When the Si knock-on in carborundum in P63mc (4H polytype, single trajectory of a 61.6 eV PKA on one of the inequivalent sites, coordinated by 4 C, 192-atom supercell at 0 K, recoil direction about 3° from [0001] and 3° from the direction to a bonded neighbor, impact parameter 0.1 Å with the C atom 1.9 Å ahead) is calculated with PBEsol on r2SCAN geometries (remark: not checked against measurements), the stored energy of the relaxed damage is 5.29 eV.